Simulation summary

| crystal | space group | method | result |
|---|---|---|---|
| Ti2Pd8Ge | Immm, orthorhombic | DFT (r2SCAN) | electrons per atom (filled shells, Ti 3d) 2.7; band centre from the Fermi level (filled shells, Ti 3d) -2.45 eV; electrons per atom (filled shells, Pd 4d) 9.3; band centre from the Fermi level (filled shells, Pd 4d) -3.34 eV; electrons per atom (filled shells, Ge 4s) 1.4; band centre from the Fermi level (filled shells, Ge 4s) -9.64 eV |
| Pr2Co15Ga2 | R-3m | DFT (r2SCAN) | electrons per atom (filled shells, Pr 5d) 2.6; band centre from the Fermi level (filled shells, Pr 5d) -2.68 eV; electrons per atom (filled shells, Co 3d) 7.8; band centre from the Fermi level (filled shells, Co 3d) -2.61 eV; electrons per atom (filled shells, Ga 4s) 1.3; band centre from the Fermi level (filled shells, Ga 4s) -7.46 eV |
| Pd6In2Sb | P-62m | DFT (r2SCAN) | electrons per atom (filled shells, Pd 4d) 9.4; band centre from the Fermi level (filled shells, Pd 4d) -2.72 eV; electrons per atom (filled shells, In 5s) 1.1; band centre from the Fermi level (filled shells, In 5s) -6.06 eV; electrons per atom (filled shells, In 5p) 2.0; band centre from the Fermi level (filled shells, In 5p) -3.27 eV |
| YbAg2 | Imma, orthorhombic | DFT (r2SCAN) | electrons per atom (filled shells, Yb 5d) 1.8; band centre from the Fermi level (filled shells, Yb 5d) -2.67 eV; electrons per atom (filled shells, Yb 4f) 13.8; band centre from the Fermi level (filled shells, Yb 4f) -0.30 eV; electrons per atom (filled shells, Ag 4d) 9.8; band centre from the Fermi level (filled shells, Ag 4d) -5.10 eV |
| Rb2PbPuBr8 | P2/m, monoclinic | r2SCAN+U | electrons per atom (filled shells, Rb 4p) 6.0; band centre from the valence band top (filled shells, Rb 4p) -9.59 eV; electrons per atom (filled shells, Pb 6s) 2.0; band centre from the valence band top (filled shells, Pb 6s) -6.51 eV; electrons per atom (filled shells, Pb 6p) 1.3; electrons per atom (filled shells, Pu 6d) 2.2 |
| CuAu2Zn | I4/mmm, tetragonal | DFT (r2SCAN) | electrons per atom (filled shells, Cu 3d) 9.8; band centre from the Fermi level (filled shells, Cu 3d) -2.63 eV; electrons per atom (filled shells, Au 5d) 9.8; band centre from the Fermi level (filled shells, Au 5d) -4.97 eV; electrons per atom (filled shells, Zn 3d) 10; band centre from the Fermi level (filled shells, Zn 3d) -7.80 eV |
| CaCo4Si6 | I-42m, tetragonal | DFT (r2SCAN) | electrons per atom (filled shells, Co 3d) 8.1; band centre from the Fermi level (filled shells, Co 3d) -2.52 eV; electrons per atom (filled shells, Si 3p) 2.8; band centre from the Fermi level (filled shells, Si 3p) -4.24 eV |
| Ba3InAl2O8 | C2/m | DFT (r2SCAN) | electrons per atom (filled shells, Al 3p) 0.7; band centre from the valence band top (filled shells, Al 3p) -2.49 eV; electrons per atom (filled shells, O 2p) 5.2; band centre from the valence band top (filled shells, O 2p) -1.48 eV |
| YPtAl6 | P4/mmm, tetragonal | DFT (r2SCAN) | electrons per atom (filled shells, Y 4d) 2.1; band centre from the Fermi level (filled shells, Y 4d) -2.45 eV; electrons per atom (filled shells, Pt 5d) 9.0; band centre from the Fermi level (filled shells, Pt 5d) -4.84 eV; electrons per atom (filled shells, Al 3p) 2.2; band centre from the Fermi level (filled shells, Al 3p) -3.68 eV |
| Rh2MnSi | Fm-3m | DFT (r2SCAN) | electrons per atom (filled shells, Rh 4d) 8.4; band centre from the Fermi level (filled shells, Rh 4d) -3.59 eV; electrons per atom (filled shells, Mn 3d) 5.6; band centre from the Fermi level (filled shells, Mn 3d) -3.14 eV; electrons per atom (filled shells, Si 3p) 2.9; band centre from the Fermi level (filled shells, Si 3p) -5.09 eV |
| Li2ZnSn | Fm-3m | DFT (r2SCAN) | electrons per atom (filled shells, Zn 3d) 10; band centre from the Fermi level (filled shells, Zn 3d) -7.46 eV; electrons per atom (filled shells, Sn 5s) 1.6; band centre from the Fermi level (filled shells, Sn 5s) -7.34 eV; electrons per atom (filled shells, Sn 5p) 3.9; band centre from the Fermi level (filled shells, Sn 5p) -2.29 eV |
| C9H10ClNO | P-1, triclinic | r2SCAN+rVV10 | electrons per atom (filled shells, C 2p) 2.8; band centre from the valence band top (filled shells, C 2p) -5.58 eV; electrons per atom (filled shells, H 1s) 0.6; band centre from the valence band top (filled shells, H 1s) -6.19 eV; electrons per atom (filled shells, O 2p) 4.7; band centre from the valence band top (filled shells, O 2p) -3.14 eV |
| K2TeI2Cl4 | I4/m, tetragonal | r2SCAN+rVV10 | electrons per atom (filled shells, K 3p) 6.0; band centre from the valence band top (filled shells, K 3p) -12.79 eV; electrons per atom (filled shells, Te 5s) 2.0; band centre from the valence band top (filled shells, Te 5s) -10.98 eV; electrons per atom (filled shells, Te 5p) 2.8; electrons per atom (filled shells, I 5p) 5.3 |
| Fe2VO3(PO4) | Cm, monoclinic | r2SCAN+U | electrons per atom (filled shells, Fe 3d) 6.1; band centre from the valence band top (filled shells, Fe 3d) -3.66 eV; electrons per atom (filled shells, V 3d) 2.9; band centre from the valence band top (filled shells, V 3d) -5.28 eV; electrons per atom (filled shells, P 3p) 1.0; band centre from the valence band top (filled shells, P 3p) -7.27 eV |
| ordered Hf0.5Ti0.5CuGe2 | P4mm, tetragonal | DFT (r2SCAN) | electrons per atom (filled shells, Ge 4s) 1.4; band centre from the Fermi level (filled shells, Ge 4s) -8.80 eV; electrons per atom (filled shells, Ge 4p) 2.9; band centre from the Fermi level (filled shells, Ge 4p) -3.43 eV |
| Ni9Al2As | P4/mmm, tetragonal | DFT (r2SCAN) | electrons per atom (filled shells, Ni 3d) 8.9; band centre from the Fermi level (filled shells, Ni 3d) -2.10 eV; electrons per atom (filled shells, Al 3p) 2.4; band centre from the Fermi level (filled shells, Al 3p) -4.41 eV; electrons per atom (filled shells, As 4s) 1.7; band centre from the Fermi level (filled shells, As 4s) -12.59 eV |
| C23H27BrO4 | P1, triclinic | r2SCAN+rVV10 | electrons per atom (filled shells, Br 4p) 5.0; band centre from the valence band top (filled shells, Br 4p) -2.82 eV |
| Ca3CuIn3Si2 | P-62m | DFT (r2SCAN) | electrons per atom (filled shells, Si 3p) 3.5; band centre from the Fermi level (filled shells, Si 3p) -2.29 eV |
| Cr2NiPt6 | Fmmm, orthorhombic | DFT (r2SCAN) | electrons per atom (filled shells, Cr 3d) 4.9; band centre from the Fermi level (filled shells, Cr 3d) -2.32 eV; electrons per atom (filled shells, Ni 3d) 8.7; band centre from the Fermi level (filled shells, Ni 3d) -2.18 eV; electrons per atom (filled shells, Pt 5d) 9.0; band centre from the Fermi level (filled shells, Pt 5d) -3.63 eV |
| (H3O)SbF6 | I2_13, cubic | r2SCAN+rVV10 | electrons per atom (filled shells, H 1s) 0.4; band centre from the valence band top (filled shells, H 1s) -6.59 eV; electrons per atom (filled shells, F 2p) 5.6; band centre from the valence band top (filled shells, F 2p) -1.41 eV |
| MgAgSn2 | P4/mmm | DFT (r2SCAN) | electrons per atom (filled shells, Ag 4d) 9.8; band centre from the Fermi level (filled shells, Ag 4d) -5.16 eV; electrons per atom (filled shells, Sn 5s) 1.7; band centre from the Fermi level (filled shells, Sn 5s) -7.07 eV; electrons per atom (filled shells, Sn 5p) 3.0; band centre from the Fermi level (filled shells, Sn 5p) -3.29 eV |
| Ca2WMoO6 | P21/c | r2SCAN+U | electrons per atom (filled shells, W 5d) 3.3; band centre from the valence band top (filled shells, W 5d) -5.44 eV; electrons per atom (filled shells, Mo 4d) 4.1; band centre from the valence band top (filled shells, Mo 4d) -3.65 eV; electrons per atom (filled shells, O 2p) 5.1; band centre from the valence band top (filled shells, O 2p) -4.60 eV |
| YAgPd6O8 | Pm-3 | DFT (r2SCAN) | electrons per atom (filled shells, Ag 4d) 9.9; band centre from the Fermi level (filled shells, Ag 4d) -2.54 eV; electrons per atom (filled shells, Y 4d) 1.2; band centre from the Fermi level (filled shells, Y 4d) -4.79 eV; electrons per atom (filled shells, Pd 4d) 8.6; band centre from the Fermi level (filled shells, Pd 4d) -3.03 eV |
| La2Pd3Ge4Si | P-4m2, tetragonal | DFT (r2SCAN) | electrons per atom (filled shells, Ge 4s) 1.4; band centre from the Fermi level (filled shells, Ge 4s) -8.81 eV; electrons per atom (filled shells, Ge 4p) 2.7; band centre from the Fermi level (filled shells, Ge 4p) -3.38 eV; electrons per atom (filled shells, Si 3p) 2.6; band centre from the Fermi level (filled shells, Si 3p) -4.23 eV |
| Y6MgZn2 | Immm, orthorhombic | DFT (r2SCAN) | electrons per atom (filled shells, Y 4d) 2.2; band centre from the Fermi level (filled shells, Y 4d) -1.02 eV; electrons per atom (filled shells, Zn 3d) 9.9; band centre from the Fermi level (filled shells, Zn 3d) -7.16 eV |
| TiNbGe2As2 | P4mm, tetragonal | DFT (r2SCAN) | electrons per atom (filled shells, Ti 3d) 3.0; band centre from the Fermi level (filled shells, Ti 3d) -1.95 eV; electrons per atom (filled shells, Nb 4d) 4.3; band centre from the Fermi level (filled shells, Nb 4d) -2.78 eV; electrons per atom (filled shells, Ge 4s) 1.3; band centre from the Fermi level (filled shells, Ge 4s) -9.20 eV |
| Nb6MnSn | Pm-3 | DFT (r2SCAN) | electrons per atom (filled shells, Sn 5p) 2.8; band centre from the Fermi level (filled shells, Sn 5p) -3.47 eV |
| Ba2CaAg3Bi4 | P-4m2, tetragonal | r2SCAN+rVV10 | electrons per atom (filled shells, Bi 6p) 4.2; band centre from the Fermi level (filled shells, Bi 6p) -2.38 eV |
| BaLa4Al5 | P4/mmm | DFT (r2SCAN) | electrons per atom (filled shells, Al 3p) 2.0; band centre from the Fermi level (filled shells, Al 3p) -1.39 eV |
| Y6Ru2Bi | Immm, orthorhombic | DFT (r2SCAN) | electrons per atom (filled shells, Y 4d) 2.0; band centre from the Fermi level (filled shells, Y 4d) -1.65 eV; electrons per atom (filled shells, Ru 4d) 7.5; band centre from the Fermi level (filled shells, Ru 4d) -2.02 eV; electrons per atom (filled shells, Bi 6s) 1.6; band centre from the Fermi level (filled shells, Bi 6s) -11.46 eV |
| PbLu2Te4 | P2/m, monoclinic | r2SCAN+rVV10 | electrons per atom (filled shells, Te 5s) 1.7; band centre from the valence band top (filled shells, Te 5s) -10.68 eV; electrons per atom (filled shells, Te 5p) 4.5; band centre from the valence band top (filled shells, Te 5p) -2.11 eV |
| V2CuAu | P4mm, tetragonal | DFT (r2SCAN) | electrons per atom (filled shells, V 3d) 3.9; band centre from the Fermi level (filled shells, V 3d) -1.41 eV; electrons per atom (filled shells, Cu 3d) 9.7; band centre from the Fermi level (filled shells, Cu 3d) -3.10 eV; electrons per atom (filled shells, Au 5d) 9.6; band centre from the Fermi level (filled shells, Au 5d) -5.22 eV |